Pt6PdSn in P4/mmm, substitutional Cd impurity at the Sn site, 1 out of 4 / r2SCAN meta-GGA / density of states within about 0.4 eV of the Fermi energy: 0.971 states/eV per atom
Sr2Rh4Sn3Sb in P-4m2, neutral Rh vacancy (site 1 of 3), 30-atom cell / HSE06 hybrid DFT / density of states within about 0.4 eV of the Fermi energy: 0.395 states/eV per atom